According to PBE+D3(BJ), HfSn$_4$S$_8$Se$_2$ (P3m1) has a lattice constant a of 3.687 Å, a lattice constant c of 29.26 Å, a density of 5.148 g/cm³ and a mean distance to the nearest neighbour of 2.595 Å.
In the lab, NaI (Fm-3m) shows a band gap of 5.96 eV (from Wannier series limit, n=1 and 2 lines, optical exciton series). At the HSE06@PBE level, CsCl-type NaI shows a computed smallest direct gap of 3.643 eV.
At the PBE+U level, Cr$_3$Ag$_4$CdO$_8$ (R$\bar{3}$m) shows a volume of 12.2 Å³ per atom.
According to r²SCAN, In$_2$GaAlS$_6$ (R3) has a hole mass (harmonic mean over directions) of 0.675 m_e.
According to GGA-PBE, Co2Ag3Cu (P2/m) has a net moment of 0.56 μB per atom.
According to GGA-PBEsol, WTiNb2O8 (Pm) has a lattice constant a of 4.836 Å, a lattice constant b of 2.866 Å, a lattice constant c of 9.691 Å, a density of 6.745 g/cm³, a mean distance to the nearest neighbour of 1.980 Å and a β of the conventional cell of 90.93 °.
According to MACE-MPA-0+D3(BJ) (machine-learned potential), SnGe$_2$SiO$_8$ (Cmm2) has a bulk modulus of 225 GPa.
According to PET-OMat-S+D3(BJ) (machine-learned potential), VCl$_2$ (C2/m) (-3% biaxial strain parallel to (001)) (remark: doubtful: it relaxed to a cell whose proportions differ from the given one's by over 8%) has an energy relative to the unstrained cell of 10.54 meV/atom and a mean in-plane stress, positive in tension of -2.894 GPa.
At the GGA-PBE level, NiPtTe2 (P-3m1) shows an energy of formation of -0.20 eV per atom.
At the GGA-PBEsol level, InScAl$_4$N$_6$ (P3m1) shows a volume of 11.9 Å³ per atom.
At the PET-OMat-S (machine-learned potential) level, Sn$_2$GePb (Pm) (remark: without LO-TO splitting) shows a top optical phonon of 197 cm⁻¹.
According to GGA-PBE, NaNbS$_2$ (P6$_3$/mmc) (-1.2% biaxial strain parallel to (10$\bar{1}$0)) (remark: without LO-TO splitting) has a top optical phonon of 411 cm⁻¹.
At the PET-MAD-S 1.6 (machine-learned potential) level, AgCu$_2$Al (F$\bar{4}$3m) shows a lowest optical phonon at the zone centre (negative if imaginary) of 134.6 cm⁻¹.
At the GGA-PBEsol level, TaMoC$_2$ (P4/mmm) (at the lattice parameters of ZrTaC$_2$) shows a mean distance to the nearest neighbour of 2.263 Å and a mean distance from the Mo site to its 6 nearest neighbours of 2.271 Å.
At the GGA-PBE level, NaLiVO$_2$ (Cm) (uniaxial strain ε = +1.5% along [010]) shows a volume of 12.6 Å³ per atom.
According to r²SCAN, CePdSn (F-43m) has a density of 8.105 g/cm³, a mean distance to the nearest neighbour of 2.897 Å, a lattice constant a of 6.689 Å and a mean distance from the Ce site to its 4 nearest neighbours of 2.897 Å.
At the HSE06@PBE level, Zn$_3$Bi$_2$S$_2$Cl$_8$ (C2/m) shows a computed smallest direct gap of 3.846 eV.
According to r²SCAN, Zr$_2$CN (C2/m) has a density of states within about 0.2 eV of the Fermi level of 0.243 states/eV per atom.
According to r²SCAN, TaSi4C5 (P3m1) (-0.75% biaxial strain in the (0001) plane) has a strain normal to the (0001) plane of 0.272 %.
When HfS2 (P-3m1) is measured, the band gap is 1.96 eV. At the GW (G0W0 from PBEsol) level, 1T-HfS$_2$ shows a computed band gap of 1.65 eV.
At the GGA-PBEsol level, a 2D form of AuBr (biaxial strain ε$_∥$ = +2%) shows a lowest optical phonon at the zone centre (negative if imaginary) of 32.03 cm⁻¹.
According to r²SCAN, cubic K2SnBr6 (Fm-3m) (-1.6% biaxial strain in the (001) plane) (remark: doubtful) has a hole mass (harmonic mean over directions) of 1.050 m_e.
According to MACE-MPA-0 (machine-learned potential), CrFeB8 (P2/m) has a volume of 7.3 Å³ per atom.
Experiment gives AlN (phase not stated) a band gap of 6.2 eV (extrapolated to 0 K, Varshni fit). According to WC, AlN (Fm-3m) has a computed band gap of 4.47 eV.